First-principles data

Calculations on cubic RuCoAl₂ in Fm3̄m (-1.6% uniaxial strain along [111]) with GGA-PBE yield a lowest optical phonon at the zone centre (negative if imaginary) of 213.6 cm⁻¹.
With GGA-PBE, we obtain for orthorhombic GaAl₂P₂As in Imm2 (+3% shear strain between [001] and [100]) a lowest optical phonon at the zone centre (negative if imaginary) of 100.7 cm⁻¹.
Calculations on cubic NaAu₂ in Fd3̄m (-1% biaxial strain in the (001) plane) with GGA-PBEsol yield a lowest optical phonon at the zone centre (negative if imaginary) of 49.70 cm⁻¹.
Calculations on Suzuki phase Na₆CdCl₈ with GGA-PBEsol yield a lowest optical phonon at the zone centre (negative if imaginary) of 67.74 cm⁻¹, a mean electronic relative permittivity of 2.659, a long-wavelength refractive index (mean over directions) of 1.631 and a birefringence (extraordinary less ordinary index) of 0.000.
With GGA-PBEsol, we obtain for hexagonal ordered Cd₀.₅Zn₀.₅Se in P6₃mc (+1.5% biaxial strain in the (0001) plane) a lowest optical phonon at the zone centre (negative if imaginary) of 29.89 cm⁻¹.
With GGA-PBEsol, we obtain for hexagonal ZrBeSi in P6₃/mmc (-2% biaxial strain in the (11-20) plane) a lowest optical phonon at the zone centre (negative if imaginary) of 192.1 cm⁻¹.
With MACE-MPA-0 (machine-learned potential), we obtain for B5AlP4As2 in Cm a lowest optical phonon at the zone centre (negative if imaginary) of 129.8 cm⁻¹.
With PET-OMat-S (machine-learned potential), we obtain for trigonal IrCo₂Ni in P3m1 a lowest optical phonon at the zone centre (negative if imaginary) of 96.14 cm⁻¹.
Calculations on CdI2-type HfSe₂ (+1% biaxial strain in the (0001) plane) with PBE+rVV10L yield a lowest optical phonon at the zone centre (negative if imaginary) of 92.16 cm⁻¹.
Calculations on NbW3CN3 in Cm with MACE-MPA-0 (machine-learned potential) yield a lowest optical phonon at the zone centre (negative if imaginary) of 118.6 cm⁻¹.
With PBE+D3(BJ), we obtain for trigonal SnZrNb₂S₈ in P3m1 a lowest optical phonon at the zone centre (negative if imaginary) of 23.84 cm⁻¹.
Calculations on orthorhombic ReFeCoNi in Pmmm with SevenNet-0 (machine-learned potential) (remark: not the ground state) yield a lowest optical phonon at the zone centre (negative if imaginary) of 103.3 cm⁻¹.
Calculations on orthorhombic ordered AlP₀.₂₅Sb₀.₇₅ in Pmm2 with PET-OMat-S (machine-learned potential) yield a lowest optical phonon at the zone centre (negative if imaginary) of 59.08 cm⁻¹.
Calculations on trigonal ordered Si₀.₅Sn₀.₅ in P3m1 with GFN1-xTB (tight binding) yield a lowest optical phonon at the zone centre (negative if imaginary) of 27.69 cm⁻¹.
Calculations on monoclinic NaCuI₂O₆ in Pc with MACE-MPA-0 (machine-learned potential) yield a lowest optical phonon at the zone centre (negative if imaginary) of 30.93 cm⁻¹.
Calculations on orthorhombic LiInOTe in Pmm2 (-1.5% biaxial strain in the (001) plane) with r²SCAN (remark: doubtful: it relaxed to a cell whose proportions differ from the given one's by over 8%) yield a lowest optical phonon at the zone centre (negative if imaginary) of 59.73 cm⁻¹.
Calculations on cubic ordered Al₀.₇₅In₀.₂₅ in Pm3̄m (-0.75% biaxial strain in the (111) plane) with LDA yield a lowest optical phonon at the zone centre (negative if imaginary) of 82.67 cm⁻¹.
Calculations on hexagonal diamond Si in P63/mmc (-1.2% uniaxial strain along [1-100]) with GGA-PBEsol yield a lowest optical phonon at the zone centre (negative if imaginary) of 92.81 cm⁻¹.
With GGA-PBEsol, we obtain for PbBi2TiO6 in R3 a lowest optical phonon at the zone centre (negative if imaginary) of 77.31 cm⁻¹, a mean electronic relative permittivity of 7.645, a long-wavelength refractive index (mean over directions) of 2.765 and a birefringence (extraordinary less ordinary index) of -0.224.
Calculations on In2GaYTe6 in P-6m2 with MACE-MPA-0 (machine-learned potential) yield a lowest optical phonon at the zone centre (negative if imaginary) of -43.80 cm⁻¹.
Calculations on tetragonal W₆CoPt in P4/mmm with MACE-MPA-0 (machine-learned potential) yield a lowest optical phonon at the zone centre (negative if imaginary) of 56.26 cm⁻¹.
Calculations on B2 RuAl (-2.4% biaxial strain in the (001) plane) with revTPSS yield a lowest optical phonon at the zone centre (negative if imaginary) of 338.4 cm⁻¹.
With PET-MAD-S 1.6 (machine-learned potential), we obtain for orthorhombic ordered Ge₀.₂₅Si₀.₇₅O₂ in Cmmm (+1.5% biaxial strain in the (010) plane) a lowest optical phonon at the zone centre (negative if imaginary) of 227.3 cm⁻¹.
With vdW-DF-cx, we obtain for rutile GeO₂ (at 9 GPa) (remark: doubtful: the differences between the cells may be largely numerical noise or rounding) a lowest optical phonon at the zone centre (negative if imaginary) of 53.46 cm⁻¹.
Calculations on rhombohedral CoPt₂Ni in R3̄m with EAM (force field) yield a lowest optical phonon at the zone centre (negative if imaginary) of 53.57 cm⁻¹.
Calculations on cubic SrPb₂TeO₆ in Fm3̄m with SevenNet-l3i5 (machine-learned potential) yield a lowest optical phonon at the zone centre (negative if imaginary) of -202.6 cm⁻¹.
Calculations on LuBiAl2O6 in R32 with SevenNet-0 (machine-learned potential) yield a lowest optical phonon at the zone centre (negative if imaginary) of -110.9 cm⁻¹.
With GGA-PBE, we obtain for rhombohedral LaGaO₃ a lowest optical phonon at the zone centre (negative if imaginary) of 24.42 cm⁻¹.
Calculations on L10 PtPd in P4/mmm (-1.5% biaxial strain in the (001) plane) with rVV10 yield a lowest optical phonon at the zone centre (negative if imaginary) of 130.6 cm⁻¹.
With PET-MAD-S 1.6 (machine-learned potential), we obtain for Mg5Se2Te3 in R-3m a lowest optical phonon at the zone centre (negative if imaginary) of 47.22 cm⁻¹.
Calculations on HfSi2 in Fddd with CHGNet 0.3.0 (machine-learned potential) yield a lowest optical phonon at the zone centre (negative if imaginary) of 41.52 cm⁻¹.
Calculations on tetragonal Al₂O₂Se in I4/mmm with MACE-MPA-0 (machine-learned potential) yield a lowest optical phonon at the zone centre (negative if imaginary) of -136.6 cm⁻¹.